Relaxed structures from a DFT study of a neutral Ga atom on Si's site in clean Si(001)-2×1, strained by −3.0% in its plane

They can include metastable forms and reference structures, such as a clean host or a free molecule. Learned potentials proposed many of the starting structures, and made any amorphous part.

A slab (GaH32Si223, net moment 1 μB), relaxed in r2SCAN+rVV10 with the first 64 atoms held:
256
Lattice="14.9135 0 0 0 14.9135 0 0 0 32.5" pbc="T T F"
H 1.111 1.864 6
H 2.618 1.864 6
H 4.839 1.864 6
H 6.346 1.864 6
H 8.568 1.864 6
H 10.074 1.864 6
H 12.296 1.864 6
H 13.803 1.864 6
H 1.111 5.593 6
H 2.618 5.593 6
H 4.839 5.593 6
H 6.346 5.593 6
H 8.568 5.593 6
H 10.074 5.593 6
H 12.296 5.593 6
H 13.803 5.593 6
H 1.111 9.321 6
H 2.618 9.321 6
H 4.839 9.321 6
H 6.346 9.321 6
H 8.568 9.321 6
H 10.074 9.321 6
H 12.296 9.321 6
H 13.803 9.321 6
H 1.111 13.049 6
H 2.618 13.049 6
H 4.839 13.049 6
H 6.346 13.049 6
H 8.568 13.049 6
H 10.074 13.049 6
H 12.296 13.049 6
H 13.803 13.049 6
Si 0 1.864 6.993
Si 3.728 1.864 6.993
Si 7.457 1.864 6.993
Si 11.185 1.864 6.993
Si 0 5.593 6.993
Si 3.728 5.593 6.993
Si 7.457 5.593 6.993
Si 11.185 5.593 6.993
Si 0 9.321 6.993
Si 3.728 9.321 6.993
Si 7.457 9.321 6.993
Si 11.185 9.321 6.993
Si 0 13.049 6.993
Si 3.728 13.049 6.993
Si 7.457 13.049 6.993
Si 11.185 13.049 6.993
Si 0 0 8.38
Si 3.728 0 8.38
Si 7.457 0 8.38
Si 11.185 0 8.38
Si 0 3.728 8.38
Si 3.728 3.728 8.38
Si 7.457 3.728 8.38
Si 11.185 3.728 8.38
Si 0 7.457 8.38
Si 3.728 7.457 8.38
Si 7.457 7.457 8.38
Si 11.185 7.457 8.38
Si 0 11.185 8.38
Si 3.728 11.185 8.38
Si 7.457 11.185 8.38
Si 11.185 11.185 8.38
Si 1.865 0 9.764
Si 5.593 0 9.771
Si 9.321 -0.001 9.765
Si 13.05 0 9.769
Si 1.864 3.729 9.765
Si 5.592 3.728 9.772
Si 9.321 3.727 9.764
Si 13.049 3.728 9.771
Si 1.864 7.457 9.764
Si 5.593 7.457 9.771
Si 9.321 7.456 9.764
Si 13.05 7.457 9.771
Si 1.864 11.186 9.765
Si 5.592 11.185 9.772
Si 9.321 11.185 9.765
Si 13.049 11.186 9.772
Si 9.321 5.591 11.15
Si 1.863 9.322 11.149
Si 9.321 9.32 11.15
Si 1.865 1.864 11.15
Si 5.593 1.863 11.164
Si 9.321 1.863 11.151
Si 13.05 1.861 11.16
Si 1.864 5.593 11.15
Si 5.593 5.592 11.164
Si 13.05 5.592 11.162
Si 5.592 9.321 11.164
Si 13.049 9.321 11.162
Si 9.32 13.049 11.151
Si 1.864 13.051 11.151
Si 5.592 13.05 11.164
Si 13.048 13.052 11.161
Si 0.007 1.862 12.544
Si 3.721 1.865 12.546
Si 7.464 1.862 12.546
Si 11.18 1.859 12.543
Si 0.007 5.592 12.545
Si 3.721 5.594 12.546
Si 7.465 5.591 12.545
Si 11.179 5.591 12.544
Si 0.007 9.322 12.544
Si 3.72 9.322 12.545
Si 7.464 9.32 12.545
Si 11.178 9.32 12.544
Si 7.463 13.048 12.547
Si 0.005 13.053 12.544
Si 3.721 13.052 12.547
Si 11.178 13.052 12.545
Si 0.009 0.001 13.939
Si 3.711 0.002 13.941
Si 7.465 -0.001 13.94
Si 11.165 -0.001 13.939
Si 0.016 3.726 13.932
Si 3.72 3.73 13.936
Si 7.475 3.726 13.937
Si 11.182 3.723 13.929
Si 0.008 7.458 13.933
Si 3.711 7.459 13.938
Si 7.467 7.455 13.935
Si 11.169 7.456 13.933
Si 0.011 11.189 13.93
Si 3.718 11.186 13.935
Si 7.472 11.183 13.938
Si 11.177 11.187 13.931
Si 5.588 0.001 15.305
Si 13.044 0.001 15.302
Si 1.867 3.728 15.346
Si 5.598 3.731 15.302
Si 9.334 3.718 15.341
Si 13.055 3.729 15.299
Si 1.856 7.459 15.35
Si 5.589 7.457 15.299
Si 9.319 7.453 15.348
Si 13.045 7.457 15.3
Si 1.862 11.193 15.342
Si 5.594 11.18 15.301
Si 9.329 11.185 15.345
Si 13.051 11.183 15.3
Si 1.859 0.004 15.357
Si 9.313 14.91 15.357
Si 5.593 1.868 16.689
Si 13.047 1.866 16.681
Si 1.864 5.59 16.744
Si 5.594 5.595 16.687
Si 9.332 5.58 16.738
Si 13.054 5.593 16.68
Si 1.855 9.333 16.739
Si 5.591 9.318 16.69
Si 9.323 9.322 16.742
Si 13.046 9.319 16.682
Si 5.589 13.045 16.684
Si 13.047 13.047 16.678
Si 1.867 1.871 16.756
Si 9.317 1.863 16.755
Si 1.864 13.049 16.754
Si 9.315 13.042 16.755
Si 3.766 1.872 18.116
Si 7.419 1.87 18.117
Si 11.219 1.861 18.108
Si 14.876 1.876 18.105
Si 3.757 5.608 18.1
Si 7.441 5.59 18.089
Si 11.225 5.594 18.103
Si 14.882 5.599 18.106
Si 3.745 9.313 18.094
Si 7.433 9.306 18.1
Si 11.217 9.309 18.108
Si 14.875 9.324 18.106
Si 3.764 13.047 18.112
Si 7.413 13.033 18.112
Si 11.219 13.044 18.104
Si 14.875 13.047 18.103
Si 3.805 0.001 19.507
Si 14.877 0.004 19.482
Si 3.769 3.747 19.501
Si 7.375 3.742 19.51
Si 11.218 3.731 19.492
Si 14.836 3.738 19.501
Si 7.439 7.443 19.48
Si 11.273 7.449 19.508
Si 3.803 7.466 19.495
Si 14.882 7.462 19.499
Si 3.762 11.173 19.498
Si 7.368 11.164 19.508
Si 11.213 11.179 19.491
Si 14.831 11.187 19.499
Si 7.414 14.906 19.495
Si 11.259 14.907 19.495
Si 1.878 0.006 20.771
Si 1.846 3.742 20.777
Si 9.299 3.734 20.78
Si 9.347 7.438 20.768
Si 1.892 7.466 20.77
Si 1.839 11.185 20.777
Si 9.293 11.171 20.776
Si 9.336 14.9 20.772
Si 13.079 0.001 20.978
Si 5.562 3.749 21.009
Si 13.017 3.733 20.988
Ga 5.637 7.446 21.003
Si 13.087 7.457 20.99
Si 5.555 11.155 21.006
Si 13.012 11.184 20.988
Si 5.62 14.908 20.999
Si 1.86 1.872 22.137
Si 9.32 1.857 22.128
Si 9.309 9.304 22.14
Si 9.315 13.037 22.147
Si 1.857 13.054 22.138
Si 1.881 5.605 22.153
Si 9.315 5.589 22.17
Si 1.87 9.325 22.154
Si 5.591 1.868 22.428
Si 13.05 1.862 22.402
Si 13.052 5.595 22.418
Si 13.049 9.321 22.413
Si 5.586 13.035 22.43
Si 13.045 13.054 22.405
Si 5.609 5.577 22.502
Si 5.584 9.327 22.496
Si 3.623 1.758 23.704
Si 11.091 1.755 23.68
Si 0.087 1.982 23.696
Si 7.562 1.962 23.7
Si 0.097 5.474 23.702
Si 3.637 5.7 23.743
Si 11.104 5.725 23.72
Si 3.624 9.225 23.749
Si 11.088 9.21 23.693
Si 0.088 9.442 23.706
Si 7.56 9.415 23.728
Si 0.083 12.935 23.698
Si 7.546 12.895 23.718
Si 3.619 13.161 23.705
Si 11.095 13.181 23.701
Si 7.561 5.423 23.765
Si 0.992 0.001 24.447
Si 8.463 14.885 24.434
Si 2.696 3.728 24.477
Si 10.214 3.736 24.463
Si 8.468 7.425 24.474
Si 0.981 7.458 24.468
Si 2.684 11.195 24.481
Si 10.208 11.197 24.458
Si 3.189 0.003 25.24
Si 10.657 0.015 25.231
Si 0.494 3.721 25.247
Si 10.67 7.473 25.249
Si 0.482 11.196 25.25
Si 8.031 3.674 25.282
Si 3.173 7.459 25.266
Si 8.019 11.164 25.266

A slab (GaH32Si223, net moment 1 μB), relaxed in r2SCAN+rVV10 with the first 64 atoms held:
256
Lattice="14.9135 0 0 0 14.9135 0 0 0 32.5" pbc="T T F"
H 1.111 1.864 6
H 2.618 1.864 6
H 4.839 1.864 6
H 6.346 1.864 6
H 8.568 1.864 6
H 10.074 1.864 6
H 12.296 1.864 6
H 13.803 1.864 6
H 1.111 5.593 6
H 2.618 5.593 6
H 4.839 5.593 6
H 6.346 5.593 6
H 8.568 5.593 6
H 10.074 5.593 6
H 12.296 5.593 6
H 13.803 5.593 6
H 1.111 9.321 6
H 2.618 9.321 6
H 4.839 9.321 6
H 6.346 9.321 6
H 8.568 9.321 6
H 10.074 9.321 6
H 12.296 9.321 6
H 13.803 9.321 6
H 1.111 13.049 6
H 2.618 13.049 6
H 4.839 13.049 6
H 6.346 13.049 6
H 8.568 13.049 6
H 10.074 13.049 6
H 12.296 13.049 6
H 13.803 13.049 6
Si 0 1.864 6.993
Si 3.728 1.864 6.993
Si 7.457 1.864 6.993
Si 11.185 1.864 6.993
Si 0 5.593 6.993
Si 3.728 5.593 6.993
Si 7.457 5.593 6.993
Si 11.185 5.593 6.993
Si 0 9.321 6.993
Si 3.728 9.321 6.993
Si 7.457 9.321 6.993
Si 11.185 9.321 6.993
Si 0 13.049 6.993
Si 3.728 13.049 6.993
Si 7.457 13.049 6.993
Si 11.185 13.049 6.993
Si 0 0 8.38
Si 3.728 0 8.38
Si 7.457 0 8.38
Si 11.185 0 8.38
Si 0 3.728 8.38
Si 3.728 3.728 8.38
Si 7.457 3.728 8.38
Si 11.185 3.728 8.38
Si 0 7.457 8.38
Si 3.728 7.457 8.38
Si 7.457 7.457 8.38
Si 11.185 7.457 8.38
Si 0 11.185 8.38
Si 3.728 11.185 8.38
Si 7.457 11.185 8.38
Si 11.185 11.185 8.38
Si 1.864 -0.001 9.763
Si 5.593 0.001 9.772
Si 9.321 -0.001 9.765
Si 1.864 3.729 9.764
Si 5.592 3.729 9.772
Si 9.321 3.728 9.764
Si 13.05 3.727 9.771
Si 1.864 7.458 9.764
Si 5.593 7.458 9.772
Si 9.321 7.456 9.765
Si 13.05 7.456 9.771
Si 1.863 11.19 9.762
Si 5.593 11.186 9.772
Si 9.32 11.185 9.765
Si 13.05 11.186 9.771
Si 13.051 14.909 9.77
Si 1.863 1.862 11.146
Si 1.863 5.593 11.148
Si 1.857 9.327 11.144
Si 5.594 1.865 11.165
Si 9.322 1.863 11.151
Si 13.056 1.859 11.158
Si 5.592 5.594 11.165
Si 9.321 5.591 11.151
Si 13.051 5.591 11.162
Si 5.591 9.322 11.165
Si 9.319 9.321 11.152
Si 13.051 9.322 11.161
Si 9.32 13.049 11.154
Si 13.048 13.048 11.167
Si 1.865 13.051 11.152
Si 5.592 13.05 11.167
Si 0.01 1.863 12.547
Si 3.717 1.864 12.541
Si 7.466 1.868 12.548
Si 11.186 1.854 12.537
Si 0.009 5.591 12.547
Si 3.718 5.596 12.544
Si 7.465 5.592 12.547
Si 11.18 5.59 12.544
Si 0.007 9.32 12.548
Si 3.711 9.331 12.536
Si 7.463 9.317 12.549
Si 11.18 9.322 12.541
Si 0.008 13.048 12.548
Si 7.464 13.049 12.55
Si 11.176 13.046 12.551
Si 3.72 13.054 12.55
Si 0.01 -0.001 13.938
Si 3.712 0.006 13.941
Si 7.466 0.003 13.942
Si 11.167 -0.001 13.94
Si 0.023 3.727 13.937
Si 3.718 3.727 13.927
Si 7.477 3.731 13.945
Si 11.187 3.716 13.922
Si 0.008 7.454 13.937
Si 3.698 7.471 13.922
Si 7.463 7.454 13.944
Si 11.169 7.459 13.929
Si 0.016 11.184 13.939
Si 3.717 11.188 13.938
Si 7.472 11.182 13.943
Si 11.172 11.18 13.941
Si 5.589 0.013 15.306
Si 5.588 3.745 15.293
Si 9.348 3.729 15.337
Si 13.058 3.726 15.298
Si 9.325 7.441 15.345
Si 13.042 7.449 15.3
Si 5.566 7.46 15.283
Si 5.594 11.186 15.305
Si 13.053 11.18 15.303
Si 13.046 14.91 15.302
Si 1.859 0.002 15.357
Si 9.315 0.001 15.358
Si 1.875 3.732 15.355
Si 1.857 7.454 15.355
Si 1.868 11.185 15.356
Si 9.322 11.174 15.359
Si 5.596 1.885 16.686
Si 13.052 1.863 16.68
Si 5.575 5.61 16.664
Si 9.339 5.58 16.742
Si 13.059 5.586 16.685
Si 5.589 9.315 16.684
Si 13.047 9.313 16.68
Si 13.048 13.045 16.683
Si 5.59 13.056 16.685
Si 1.867 1.868 16.755
Si 9.32 1.873 16.758
Si 1.863 5.593 16.762
Si 1.862 9.319 16.754
Si 9.313 9.302 16.759
Si 1.863 13.05 16.757
Si 9.319 13.045 16.759
Si 3.767 1.87 18.111
Si 7.421 1.887 18.115
Si 11.224 1.858 18.105
Si 14.879 1.866 18.107
Si 3.768 5.6 18.099
Ga 7.422 5.588 18.097
Si 11.228 5.582 18.094
Si 14.879 5.585 18.111
Si 3.762 9.317 18.111
Si 7.413 9.306 18.115
Si 11.219 9.304 18.105
Si 14.874 9.318 18.107
Si 11.22 13.044 18.11
Si 14.875 13.044 18.111
Si 3.764 13.055 18.112
Si 7.417 13.05 18.11
Si 3.808 0.007 19.504
Si 7.42 0.01 19.499
Si 14.879 0 19.493
Si 3.771 3.739 19.495
Si 11.216 3.723 19.496
Si 14.834 3.724 19.507
Si 11.259 7.441 19.499
Si 3.812 7.455 19.506
Si 7.407 7.468 19.545
Si 14.878 7.452 19.495
Si 3.759 11.186 19.495
Si 7.368 11.18 19.505
Si 11.217 11.171 19.491
Si 14.83 11.178 19.503
Si 11.267 14.911 19.501
Si 7.375 3.723 19.555
Si 1.885 0.005 20.777
Si 9.344 0.005 20.774
Si 1.848 3.731 20.776
Si 9.302 3.7 20.794
Si 1.887 7.46 20.778
Si 9.344 7.454 20.786
Si 1.839 11.187 20.778
Si 9.295 11.165 20.77
Si 5.622 0.009 21
Si 5.556 3.719 21.015
Si 13.013 3.716 20.996
Si 13.076 7.446 20.991
Si 5.615 7.475 21.021
Si 5.553 11.183 20.999
Si 13.012 11.173 20.993
Si 13.082 14.908 20.993
Si 1.868 1.868 22.148
Si 1.864 5.595 22.147
Si 9.322 5.582 22.148
Si 1.864 9.323 22.149
Si 9.316 13.042 22.125
Si 1.858 13.053 22.144
Si 9.338 1.849 22.182
Si 9.327 9.317 22.171
Si 5.582 1.862 22.447
Si 13.047 1.853 22.426
Si 5.585 5.594 22.432
Si 13.047 5.582 22.418
Si 5.574 9.332 22.45
Si 13.046 9.308 22.42
Si 13.046 13.041 22.411
Si 5.584 13.052 22.422
Si 3.625 1.738 23.729
Si 11.108 1.711 23.744
Si 0.094 1.977 23.706
Si 7.546 1.986 23.73
Si 0.09 5.467 23.706
Si 7.551 5.477 23.706
Si 3.628 5.709 23.718
Si 11.091 5.681 23.706
Si 3.62 9.21 23.732
Si 11.107 9.175 23.736
Si 0.089 9.434 23.706
Si 7.544 9.444 23.723
Si 0.084 12.926 23.704
Si 7.554 12.938 23.688
Si 11.081 13.139 23.684
Si 3.624 13.165 23.711
Si 8.459 0.003 24.455
Si 2.722 3.725 24.461
Si 10.199 3.698 24.466
Si 0.986 7.45 24.457
Si 8.454 7.46 24.455
Si 2.709 11.189 24.465
Si 10.196 11.156 24.453
Si 0.986 14.906 24.457
Si 0.522 3.723 25.245
Si 0.509 11.184 25.247
Si 7.994 11.201 25.242
Si 7.997 3.738 25.254
Si 10.651 7.422 25.25
Si 3.181 7.452 25.256
Si 3.181 14.902 25.258
Si 10.655 14.862 25.255

A slab (GaH32Si223, net moment 1 μB), relaxed in r2SCAN+rVV10 with the first 64 atoms held:
256
Lattice="14.9135 0 0 0 14.9135 0 0 0 32.5" pbc="T T F"
H 1.111 1.864 6
H 2.618 1.864 6
H 4.839 1.864 6
H 6.346 1.864 6
H 8.568 1.864 6
H 10.074 1.864 6
H 12.296 1.864 6
H 13.803 1.864 6
H 1.111 5.593 6
H 2.618 5.593 6
H 4.839 5.593 6
H 6.346 5.593 6
H 8.568 5.593 6
H 10.074 5.593 6
H 12.296 5.593 6
H 13.803 5.593 6
H 1.111 9.321 6
H 2.618 9.321 6
H 4.839 9.321 6
H 6.346 9.321 6
H 8.568 9.321 6
H 10.074 9.321 6
H 12.296 9.321 6
H 13.803 9.321 6
H 1.111 13.049 6
H 2.618 13.049 6
H 4.839 13.049 6
H 6.346 13.049 6
H 8.568 13.049 6
H 10.074 13.049 6
H 12.296 13.049 6
H 13.803 13.049 6
Si 0 1.864 6.993
Si 3.728 1.864 6.993
Si 7.457 1.864 6.993
Si 11.185 1.864 6.993
Si 0 5.593 6.993
Si 3.728 5.593 6.993
Si 7.457 5.593 6.993
Si 11.185 5.593 6.993
Si 0 9.321 6.993
Si 3.728 9.321 6.993
Si 7.457 9.321 6.993
Si 11.185 9.321 6.993
Si 0 13.049 6.993
Si 3.728 13.049 6.993
Si 7.457 13.049 6.993
Si 11.185 13.049 6.993
Si 0 0 8.38
Si 3.728 0 8.38
Si 7.457 0 8.38
Si 11.185 0 8.38
Si 0 3.728 8.38
Si 3.728 3.728 8.38
Si 7.457 3.728 8.38
Si 11.185 3.728 8.38
Si 0 7.457 8.38
Si 3.728 7.457 8.38
Si 7.457 7.457 8.38
Si 11.185 7.457 8.38
Si 0 11.185 8.38
Si 3.728 11.185 8.38
Si 7.457 11.185 8.38
Si 11.185 11.185 8.38
Si 1.864 0.002 9.766
Si 5.593 0.004 9.774
Si 1.865 3.733 9.767
Si 5.589 3.731 9.767
Si 9.327 3.719 9.756
Si 13.049 3.729 9.774
Si 1.864 7.459 9.767
Si 5.592 7.46 9.772
Si 9.322 7.453 9.765
Si 13.049 7.455 9.774
Si 1.864 11.185 9.766
Si 5.586 11.194 9.764
Si 9.324 11.182 9.76
Si 13.048 11.181 9.774
Si 9.321 14.909 9.766
Si 13.05 14.912 9.773
Si 9.326 5.576 11.142
Si 9.313 9.322 11.15
Si 1.866 1.867 11.152
Si 5.595 1.87 11.17
Si 9.323 1.861 11.155
Si 13.051 1.863 11.165
Si 1.872 5.596 11.156
Si 5.601 5.591 11.164
Si 13.05 5.592 11.168
Si 1.862 9.323 11.154
Si 5.587 9.337 11.156
Si 13.041 9.318 11.17
Si 9.319 13.043 11.156
Si 13.048 13.047 11.165
Si 1.862 13.051 11.151
Si 5.591 13.052 11.169
Si 0.01 1.865 12.549
Si 11.18 1.862 12.55
Si 7.478 5.588 12.518
Si 0.003 9.319 12.55
Si 7.451 9.325 12.518
Si 0.006 13.048 12.549
Si 3.717 13.053 12.55
Si 3.721 1.872 12.55
Si 7.468 1.865 12.552
Si 0.012 5.594 12.55
Si 3.73 5.606 12.553
Si 11.177 5.594 12.551
Si 3.719 9.322 12.55
Si 11.166 9.309 12.554
Si 7.462 13.046 12.552
Si 11.177 13.044 12.55
Si 0.009 0 13.939
Si 3.709 0.006 13.94
Si 7.466 -0.001 13.946
Si 0.022 3.729 13.94
Si 3.724 3.738 13.939
Si 7.482 3.741 13.936
Si 11.18 3.728 13.939
Si 0.009 7.456 13.941
Si 0.015 11.184 13.94
Si 3.716 11.188 13.94
Si 7.469 11.17 13.938
Si 11.171 11.177 13.939
Si 11.169 14.91 13.94
Si 3.708 7.466 13.955
Ga 7.47 7.455 13.963
Si 11.166 7.45 13.956
Si 5.586 0.007 15.305
Si 5.604 3.747 15.3
Si 13.057 3.727 15.305
Si 5.569 7.476 15.328
Si 13.049 7.454 15.304
Si 5.594 11.182 15.304
Si 13.05 11.181 15.304
Si 13.045 14.911 15.305
Si 1.858 0.003 15.358
Si 1.874 3.733 15.357
Si 9.331 3.733 15.357
Si 9.335 7.44 15.388
Si 1.853 7.461 15.358
Si 1.867 11.187 15.358
Si 9.321 11.167 15.355
Si 9.318 14.908 15.358
Si 5.594 1.878 16.683
Si 13.052 1.863 16.685
Si 5.587 5.608 16.693
Si 13.054 5.591 16.687
Si 5.568 9.327 16.707
Si 13.045 9.318 16.686
Si 13.048 13.046 16.684
Si 5.59 13.05 16.684
Si 1.866 1.868 16.757
Si 9.325 1.864 16.757
Si 1.87 5.596 16.759
Si 9.348 5.587 16.781
Si 1.861 9.324 16.761
Si 9.331 9.308 16.77
Si 9.32 13.037 16.756
Si 1.862 13.051 16.758
Si 3.767 1.868 18.111
Si 7.422 1.87 18.107
Si 11.225 1.857 18.113
Si 14.879 1.868 18.113
Si 3.767 5.593 18.121
Si 7.425 5.593 18.106
Si 11.239 5.577 18.132
Si 14.881 5.589 18.113
Si 3.751 9.336 18.133
Si 7.417 9.323 18.107
Si 11.225 9.32 18.125
Si 14.873 9.326 18.113
Si 7.419 13.046 18.108
Si 11.221 13.044 18.111
Si 14.874 13.047 18.112
Si 3.763 13.054 18.112
Si 3.81 0.004 19.505
Si 7.423 0.002 19.494
Si 14.879 0 19.497
Si 3.761 3.729 19.505
Si 7.379 3.732 19.506
Si 11.233 3.715 19.513
Si 14.835 3.728 19.509
Si 3.808 7.46 19.51
Si 7.424 7.458 19.497
Si 11.272 7.452 19.511
Si 14.88 7.457 19.497
Si 3.751 11.199 19.514
Si 7.373 11.184 19.507
Si 11.224 11.186 19.509
Si 14.829 11.187 19.509
Si 11.268 14.907 19.506
Si 1.886 0.004 20.78
Si 9.343 0.001 20.776
Si 1.842 3.732 20.787
Si 9.302 3.727 20.78
Si 1.886 7.461 20.782
Si 9.346 7.457 20.779
Si 1.832 11.198 20.793
Si 9.297 11.186 20.78
Si 5.627 0.002 20.995
Si 5.563 3.729 20.998
Si 13.026 3.719 21.011
Si 5.628 7.459 20.998
Si 13.087 7.454 21.003
Si 5.558 11.188 21
Si 13.019 11.186 21.008
Si 13.084 14.91 21
Si 9.323 1.863 22.149
Si 9.323 5.593 22.148
Si 9.323 9.322 22.15
Si 9.319 13.051 22.148
Si 1.865 1.866 22.151
Si 1.864 5.598 22.153
Si 1.863 9.326 22.15
Si 1.858 13.061 22.161
Si 5.595 1.865 22.423
Si 13.055 1.856 22.433
Si 5.594 5.594 22.424
Si 13.054 5.589 22.429
Si 5.593 9.322 22.424
Si 13.052 9.318 22.429
Si 13.052 13.05 22.432
Si 5.593 13.052 22.424
Si 3.637 1.749 23.71
Si 11.093 1.74 23.714
Si 0.1 1.971 23.717
Si 7.551 1.979 23.711
Si 0.096 5.469 23.72
Si 7.552 5.472 23.71
Si 3.638 5.716 23.713
Si 11.093 5.708 23.711
Si 3.635 9.207 23.711
Si 11.093 9.199 23.715
Si 0.096 9.432 23.715
Si 7.551 9.437 23.711
Si 0.091 12.929 23.729
Si 7.55 12.93 23.711
Si 3.637 13.175 23.714
Si 11.089 13.165 23.71
Si 2.738 3.732 24.457
Si 10.19 3.724 24.454
Si 0.999 7.45 24.463
Si 8.453 7.454 24.456
Si 2.736 11.19 24.457
Si 10.19 11.181 24.457
Si 1.003 14.906 24.47
Si 8.453 14.911 24.457
Si 7.992 3.726 25.246
Si 10.652 7.452 25.249
Si 7.991 11.184 25.246
Si 10.651 14.909 25.25
Si 3.206 0.005 25.255
Si 0.54 3.72 25.25
Si 3.2 7.461 25.25
Si 0.539 11.177 25.253
